Simulation summary

| formula | symmetry | system | functional | remark | result |
|---|---|---|---|---|---|
| MgZnSeS | R3m, rhombohedral | Al_{Mg} defect, at the chemical potential limit most favorable to the defect | r2SCAN with HSE06 band edges | - | defect formation energy E^f for a mid-gap Fermi level -0.29 eV |
| ZrxRu1−xO2 (x = 0.625) | Pbcn, orthorhombic | statistically disordered mixed crystal | r²SCAN | - | average magnitude of the local Ru spin moment (atomic spheres) 1.08 Bohr magnetons; average magnitude of the local O spin moment (atomic spheres) 0.05 Bohr magnetons |
| paracelsian-type SrGa2Si2O8 | - | Mg_{Ga} defect, Wyck. 4e, frac. coords 0.43 0.07 0.73, defect's lowest-energy growth limit | r2SCAN with HSE06 band edges | - | charge-state 0 formation energy (EF at the VB maximum) 1.57 eV; charge-state -1 formation energy (EF at the VB maximum) 3.73 eV |
| SrZnO2 (102) | Pnma, orthorhombic | SrO termination above Sr, from the bulk band edges | HSE | - | electron affinity χ 0.84 eV |
| D019 WCo3 | - | Si at infinite dilution | r²SCAN | it replaces Co; with a chemical potential of 0.0 eV for the replaced atom | heat of solution with respect to the pure elemental solute -0.72 eV |
| CsTmZnSe3 | Cmcm, orthorhombic | F_{Se} defect, Wyckoff site 8f, x = 0, y = 0.38, z = 0.56 | r2SCAN+rVV10 with HSE06 band edges | - | emission linewidth at 300 K for hole capture by the -1 charge state 0.52 eV |
| chalcopyrite MgSiP2 | - | As_{Si} defect | DD-RSH-CAM | - | E(+/0) - E_VBM 1.89 eV; E_CBM - E(+/0) 0.29 eV |
| Mg3MoN4 | Pmn21 | Mo on N's site, site 2a at 0 0.83 0.14 | HSE | further charges may be stable | E(−/2−) - E_VBM 3.98 eV; E_CBM - E(−/2−) 0.28 eV |
| MnTiSb2O8 (130) | Cmmm, orthorhombic | half a plane of Sb termination above 2 O | r2SCAN+U | - | unoccupied surface-state depth (Ec − Ess) 0.53 eV; average surface stress (fxx + fyy)/2 (positive in tension) 2.4 N/m |
| Zr(O1−xSx)2 (x = 0.125) | P21/c, monoclinic | statistically disordered mixed crystal | HSE | The cell didn't keep the structure that is given, since its atoms moved up to 1.0 Å from their sites, so its values are those of a distorted form | calculated bandgap energy 3.57 eV |
| Na6ZnSn2 (010) | C2/m, monoclinic | Na6ZnSn2 termination above Na6ZnSn2 | r²SCAN | - | vacuum work function 3.07 eV |
| Tl3Cu3Ta2S8 | C2, monoclinic | Mg_{Cu} defect, Wyckoff position 4c at (0.13, 0.25, 0.68), growth conditions giving the defect its lowest formation energy | r2SCAN+rVV10 with HSE06 band edges | further charges may be stable | defect formation energy E^f for a mid-gap Fermi level 1.46 eV |
| tetragonal Nb5Ge3 (100) | - | Nb termination above Ge | r²SCAN | - | outward shift δz of outer Nb atoms with respect to mid-slab -0.29 angstrom |
| CuAg5 | P4/mmm | (001) surface, ending in Ag over Ag, Ag and Cu | r²SCAN | - | vacuum work function 4.24 eV |
| Cu2MgSiSe2S2 | Fmm2, orthorhombic | V_{S} defect, at the chemical potential limit most favorable to the defect | r2SCAN with HSE06 band edges | - | charge-state +2 formation energy (EF at the VB maximum) 1.05 eV; charge-state +1 formation energy (EF at the VB maximum) 2.02 eV; charge-state 0 formation energy (EF at the VB maximum) 2.29 eV; charge-state -1 formation energy (EF at the VB maximum) 4.10 eV; charge-state -2 formation energy (EF at the VB maximum) 6.19 eV |
| NixPd1−xGe (x = 0.75) | Pnma, orthorhombic | statistically disordered mixed crystal | r²SCAN | - | heat of mixing 20.3 meV atom⁻¹; regular-solution coefficient of the mixing energy 0.217 eV per shared site; mass per unit volume 8.47 g/cm³; (V − V_Vegard)/V_Vegard 0.5 % |
| Cu2CdGeTe2Se2 | C2 | Ge vacancy | r2SCAN+rVV10 with HSE06 band edges | further charges may be stable | ZPL (h⁺ capture at q = +1) 0.41 eV; lattice reorganization energy λ (h⁺ capture, initial q = +1) 0.16 eV; average phonon energy for hole capture in charge state +1 11 meV; lower-bound Huang-Rhys factor for capture of a hole by the defect with charge +1 14.7; classical NMP hole-capture barrier (initial charge state +1) 0.10 eV; PL peak position for radiative hole capture by the +1 charge state 0.25 eV |
| KLaS2 | R-3m | K vacancy | r2SCAN+rVV10 with HSE06 band edges | further charges may be stable | PL FWHM (300 K, electron capture, initial charge 0) 0.41 eV |
| CdSnAsP | I212121, orthorhombic | - | r2SCAN+rVV10 with HSE06 band edges | - | p-type Fermi-level pinning energy relative to the valence band maximum 0.03 eV; n-type doping limit (E_CBM − EF) -0.52 eV |
| ordered In1.5Ga0.5O3 | R-3, rhombohedral | O_{i} defect | HSE | - | E(+/0) - E_VBM 0.96 eV; E_CBM - E(+/0) 2.04 eV; E(0/2−) - E_VBM 2.97 eV; E_CBM - E(0/2−) 0.03 eV |
| Ti2Ir2BiAs | Pm, monoclinic | V_{Bi} defect, under growth conditions most conducive to the defect, on the 1a site at (0.49, 0, 0.01) | r2SCAN with HSE06 band edges | - | charge-state -3 formation energy (EF at the VB maximum) 6.12 eV |
| CaLa5Te6 | C2/m | (131) surface, ending in CaLa5Te6 over CaLa5Te6 | r2SCAN+rVV10 | - | vacuum work function 2.86 eV |
| Sr2Ge3O8 | C2/m, monoclinic | V_{O} defect, on the 8j site with fractional coordinates 0.09, 0.22, 0.88 | r2SCAN with HSE06 band edges | further charges may be stable | ZPL (h⁺ capture at q = 0) 2.42 eV; lattice reorganization energy λ (h⁺ capture, initial q = 0) 1.35 eV; average phonon energy for hole capture in charge state 0 45 meV; lower-bound Huang-Rhys factor for capture of a hole by the defect with charge 0 29.9; classical NMP hole-capture barrier (initial charge state 0) 0.21 eV; PL peak position for radiative hole capture by the 0 charge state 1.07 eV |
| AgRuO3 | R-3 | (01-12) surface, ending in O over O, from the bulk band edges | HSE | - | electron affinity χ 5.49 eV |
| NiIr3O6 (11-1) | P2/m, monoclinic | O termination above 2 O | r²SCAN | - | surface energy per unit area 1.31 J/m2 |
| hexagonal BN | - | Ta_{i} defect | r2SCAN+rVV10 with HSE06 band edges | - | number of unpaired electrons (q = +2) 3; number of unpaired electrons (q = +1) 2; number of unpaired electrons (q = 0) 1; number of unpaired electrons (q = -1) 0.00 |
| AlxV1−xSb (x = 0.633) | F-43m, cubic | statistically disordered mixed crystal | HSE | - | calculated bandgap energy 0.97 eV |
| monoclinic Ga2O3 | - | Cl_{O}–Zr_{Ga} | HSE | the host may rearrange around Cl_O–Zr_Ga(0); at or just beyond a band edge in HSE06 | E(2+/0) - E_VBM 4.48 eV; E_CBM - E(2+/0) -0.29 eV |
| ThAuSi (10-10) | P-6m2, hexagonal | half a plane of Au termination above Th | r²SCAN | - | vacuum work function 4.09 eV |
| Ba8In8O19 | Cm | (110) surface, ending in Ba over O and In2O3, from the bulk band edges | HSE | - | VBM depth below vacuum 4.18 eV |
| Y6In2O (110) | Fm-3m, cubic | 4 Y termination above Y2In2O | r²SCAN | - | vacuum work function 3.03 eV |
| Al4TiO8 | C2/m | Ga on Ti's site, in the growth that favours it most | r2SCAN with HSE06 band edges | further charges may be stable | defect formation energy E^f for a mid-gap Fermi level 0.81 eV |